First-principles data

SiGe:N (F-43m, [N] = 1.5×10²¹ cm⁻³, 6.25% of the Ge sublattice), ordered alloy, periodic array of neutral dopants, at the undoped r2SCAN lattice, a competing form, site symmetry -43m | DFT (r2SCAN) (remark: not checked against measurements) | excess energy over the preferred structure with the dopant on a site of 3m symmetry: 0.30 eV | average first-shell distance around nitrogen: 2.047 Å | N displacement from the substitutional site: 0.00 Å
clean C54 TiSi2(001) surface, N atom (bonded to 2 C and Hf) of intact adsorbed HfCp(NMe2)3, θ = 0.64 nm⁻² | PBEsol ΔSCF on r²SCAN+rVV10 geometries (remark: not checked against measurements; the thin slab distorts; the surface is metastable, as it has a lower form; partly dissociated, with a bond stretched by over 18%; the hole is probably overscreened in this small cell; a charge-transfer final state, so the main line may lie higher) | N 1s core-level shift relative to N bonded to 2 C and Hf in gas-phase HfCp(NMe2)3, with the work function of the adsorbate-free surface added: -1.06 eV
β-Si3N4 (P63/m), Ge on Si's site next to interstitial O, charge -1, spin 1/2, about C1 symmetry, nucleus: Si with 4 N at 1.72 to 1.75 Å, 2.98 Å from the atom with the most spin | PBEsol on HSE06 geometries (remark: this charge is never the stable one; the isotropic part lacks core polarization) | Si-29 contact hyperfine constant: 1.59 MHz | A_dip(²⁹Si) (A∥ = A_iso + 2A_dip): -0.58 MHz
CoSi2 (Fm-3m), free-standing 0.61 nm thick (111) film, 6 atomic layers, both faces Si-terminated and cut 0.77 Å above the next Co layer, with 8.2 F atoms/nm² adsorbed in an ordered layer on the top face | DFT (r2SCAN) | DOS at EF per conductor atom: 0.211 states/(eV atom)
O-deficient, Ga-doped monoclinic ZrO2 (P21/c), 12.5% of cation sites holding Ga and 3.12% of O sites empty for charge neutrality, epitaxial constraint: polar phase (111), biaxial strain +2%, orientation of lowest energy for this phase, 1 SQS, Zr28Ga4O62 | r²SCAN+rVV10 (remark: not checked against measurements) | short lattice constant of the pseudocubic cell: 4.949 Å | intermediate pseudocubic lattice parameter: 5.154 Å | largest pseudocubic lattice parameter: 5.311 Å
AlF2 adsorbed on the Al-terminated Al3Ti(110) surface | optB88-vdW//rev-vdW-DF2 (remark: the same calculation in rev-vdW-DF2 missed its lab check) | formation energy (reference species: Al(s), HF(g), H2(g)): -4.08 eV
gas-phase reaction SeH(iPr) → SeH2 + propene | PBE0-D3(BJ) | absolute value of the TS imaginary frequency: 690 cm-1 | breaking C-H bond length in the transition state: 1.253 Å | breaking Se-C bond length in the transition state: 2.837 Å | Se-H distance of the forming bond at the TS: 1.854 Å
CuAu-I ordered InGaAs2 (P-4m2), Ga on As's site, net spin 0 μB at charge 0 and 1 μB at charge -1 | hybrid DFT (HSE06) (remark: such energies were too low in their lab check) | vertical photoionisation energy for electron release from charge state -1: 0.24 eV | vertical transition energy for radiative hole capture, initial charge state -1: 0.39 eV
the gas-phase dissociative ionization e⁻ + HfHCl3 → HfCl3 + H⁺ + 2 e⁻ | B2GP-PLYP-D3(BJ)//ωB97X-D3(BJ) (remark: not checked against measurements) | thermochemical threshold at 0 K: 16.77 eV
W(110), with half a layer of O in threefold hollows (2×1), etch step HF(g) → F (on 1 W) + H (on 1 O) (HF splitting its H-F bond, starting over W and O), 1.13 nm^2 surface supercell | rev-vdW-DF2//r²SCAN+rVV10 (remark: not checked against measurements) | E_ads of the reactant prior to reaction (more negative = stronger binding): -0.31 eV | reaction energy with the separated reactants as the zero of energy: -0.64 eV
pair of neutral Sr and Xe atoms in vacuum, zero of energy at infinitely separated atoms, lowest electronic state obtained | scalar-relativistic Hartree-Fock (remark: not checked against measurements) | interatomic potential at 1.4 Å: 75.71 eV | interatomic potential at 1.5 Å: 56.54 eV | interatomic potential at 1.6 Å: 42.11 eV | interatomic potential at 1.8 Å: 23.31 eV | interatomic potential at 2 Å: 13.09 eV | interatomic potential at 2.2 Å: 7.414 eV
surface reaction RuO(Me-amd)(ads) → RuO(ads) + Me-amd(ads) on Ru(0001), Me-amd: N,N'-dimethylacetamidinate | r²SCAN+rVV10//rev-vdW-DF2 (remark: the same calculation in rev-vdW-DF2 missed its lab check) | forward activation barrier from the adsorbed reactant: 0.61 eV
GaAs, fluorine-for-arsenic substitution (F_As), growth conditions chosen to minimise the dopant's formation energy, chemical potentials of -3.88 eV (F) and -0.9 eV (As) referenced to the elements | r²SCAN with HSE06 band edges (remark: not checked against measurements) | E_form at the VBM (q = +2): 1.38 eV | E_form at the VBM (q = +1): 2.01 eV | E_form at the VBM (q = 0): 2.26 eV | defect formation energy E^f for a mid-gap Fermi level: 2.26 eV
amorphous 3:1:2 indium-gallium-zinc oxide, In atom (neighbours O at 2.05, 2.14, 2.15, 2.15 and 2.31 Å; nearest metal In at 3.20 Å; 2.2 Å from the defect) at an O vacancy (charge +1; the missing O was bonded to 3 In; nearest metals In at 2.0 Å, In at 2.0 Å, In at 2.2 Å, Ga at 3.5 Å and Zn at 3.7 Å) | HSE06 on r²SCAN geometries (remark: a learned potential made the glass; this form is never the stable one in HSE06) | s-orbital spin population in the atom's PAW sphere: 0.015 electrons | atomic p spin population (PAW sphere): 0.011 electrons | net spin of d character in the atom's projector augmented-wave sphere: 0.005 electrons
interstitial Li in amorphous Sc2O3, q = +1 e, averaged over the simulation cells | DFT (r2SCAN) (remark: a learned potential made the glass) | Bader charge of Li at the transition state of migration: 0.88 e | total spin moment at the transition state (TS) of the hop: 0 Bohr magnetons | first-neighbor distance of Li at the saddle point for migration: 1.77 Å | strain energy of the amorphous host at the migration saddle point: 1.31 eV
an O vacancy in amorphous In2O3, 180-atom sample no. 7 | DFT (r2SCAN) (remark: a learned potential made the glass; not checked against measurements; the RPA puts such levels lower in energy) | trap depth below EC of the (+2/0) level, with the energetically preferred site taken for each charge: -0.51 eV
Si(100) (2×1) surface with two H per dimer, one on each dimer atom, reaction Si-H* + Hf(NEtMe)4 → Si-Hf(NEtMe)3* + HNEtMe (ligand exchange on a hydrogen-ended surface), periodic surface cell, 1.18 nm² | ωB97M-V//r²SCAN+rVV10 (remark: not checked against measurements; a lower path may exist; crowded by its periodic images) | surface reaction barrier from the adsorbed reactant, E_act: 0.87 eV | ETS relative to separated reactants: -0.12 eV | reverse barrier height with respect to the products in their adsorbed state: 0.41 eV
gaseous Nb(NtBu)Br2⁻, anion of: dibromo(tert-butylimido)niobium | ωB97M-V//ωB97X-D3(BJ) | lowest-energy spin multiplicity: 3
clean Mo(110), reaction Mo(C6H6)2 → C12H11Mo* + H* (by C-H scission) at a full inhibitor layer of butanethiol (bound by BuSH → C4H9S* + ½ H2; 5.9 per nm²), 1.54 nm² supercell, gas pressure 10 Pa | transition-state theory on rev-vdW-DF2//r²SCAN+rVV10 (remark: not checked against measurements; a structure isn't fully relaxed; from a constrained structure, not a true saddle; the inhibitors move aside, over an unknown barrier; with estimated vibrations) | log10 of the reactive uptake coefficient at 250 °C: -67.3
amorphous In-Ga-Zn oxide (In:Ga:Zn = 2:3:1), O atom (bonded to 2 Ga and 1 Zn; 3.73 Å from the defect) at interstitial H (charge +1; as a hydroxyl; nearest metals Ga at 2.4 Å, Ga at 2.7 Å, In at 2.7 Å, Zn at 2.8 Å and Ga at 2.9 Å) | HSE06 on r²SCAN geometries (remark: such values missed their lab check; a learned potential made the glass) | ¹⁷O quadrupolar coupling constant C_Q: 5.22 MHz
amorphous In-Zn oxide (In:Zn = 2:1), In atom (bonded to 5 O; 2.54 Å from the defect) at an O vacancy holding two H (charge +2; as one H on metal and a hydroxyl; the missing O was bonded to 4 In; nearest metals In at 2.1 Å, In at 2.2 Å, In at 2.7 Å, In at 3.1 Å and In at 3.5 Å) | DFT (r2SCAN) (remark: not checked against measurements; a learned potential made the glass; without the cell's charged background, about 0.2 eV higher per unit of positive charge; with the core hole its sign may differ) | In 1s binding energy shift without final-state effects, relative to the In average in the defect-free film: 0.29 eV | In 1s binding energy shift in the initial-state approximation, relative to the same atom without the defect: 0.55 eV
zinc-blende AlAs (F-43m), Te on As's site | DD-RSH-CAM | dNN(Te–Al) at q = +1: 2.66 Å | Δr(Te) from the lattice site, q = +1: 0.01 Å
Cl on O's site in amorphous InGaZnO4 of low density (5.24 g/cm³), charge +1, as a chloride ion, with Cl bonded to Ga at 2.23 Å, Zn at 2.50 Å | DFT (r2SCAN) (remark: a learned potential made the glass) | highest harmonic wavenumber of the defect with the host atoms frozen: 282 cm-1 | Bader charge q_Bader of that Cl: -0.63 e
a free-standing (110) film of 8 cation layers cut from cubic (fluorite, Fm-3m) CeO2, with 4 H2O taken up on each face per 42 Å² cell | LDA on r²SCAN+rVV10 geometries (remark: not checked against measurements) | energy relative to the bulk cubic (fluorite, Fm-3m) phase and free H2O at 0 K: -181.9 meV per cation